According to optB86b-vdW, a parallel bilayer of H-MoTe2 midway between AbA BcB and AbA CaC stacking (under a vertical pressure of 8 GPa, sites lettered from the bottom, anions in capitals) (remark: not checked against measurements; sensitive to the choice of valence shells) has an enthalpy relative to AbA BcB stacking of 94.20 meV per unit cell and a distance from the top atomic plane of the lower layer to the bottom atomic plane of the upper layer of 2.980 angstrom.
At the optB86b-vdW level, AA-stacked bilayer MoSe$_{2}$ (parallel, AbA AbA) (out-of-plane pressure of 4 GPa, stacking labeled bottom to top, anions in uppercase) (remark: not checked against measurements; sensitive to the choice of valence shells) shows an enthalpy relative to AbA BcB stacking of 214.71 meV per unit cell and a distance from the top atomic plane of the lower layer to the bottom atomic plane of the upper layer of 3.413 angstrom.
At the r2SCAN+rVV10 level, a parallel bilayer of WSe2 with its upper layer shifted 5/12 of the cell's long diagonal from AbA AbA stacking (under a vertical pressure of 8 GPa, sites lettered from the bottom, anions in capitals, AbA BcB is at 1/3) (remark: not checked against measurements) shows an enthalpy relative to AbA BcB stacking of 33.23 meV per unit cell, a distance from the top atomic plane of the lower layer to the bottom atomic plane of the upper layer of 2.787 angstrom and a ΔV (top vacuum − bottom vacuum) of -86.6 mV.
At the HSE06-D3(BJ) on r2SCAN+rVV10 geometries level, a parallel bilayer of WS2 in AbA AbA stacking (under a vertical pressure of 4 GPa, sites lettered from the bottom, anions in capitals) (remark: not checked against measurements; sensitive to the layer spacing, which this method didn't relax) shows an enthalpy relative to AbA BcB stacking of 249.02 meV per unit cell.
At the r2SCAN+rVV10 level, a parallel bilayer of MoS2 with its upper layer shifted 5/12 of the cell's long diagonal from AbA AbA stacking (under a vertical pressure of 0.5 GPa, sites lettered from the bottom, anions in capitals, AbA BcB is at 1/3) (remark: not checked against measurements) shows an enthalpy relative to AbA BcB stacking of 9.81 meV per unit cell, a distance from the top atomic plane of the lower layer to the bottom atomic plane of the upper layer of 3.104 angstrom and a ΔV (top vacuum − bottom vacuum) of -40.2 mV.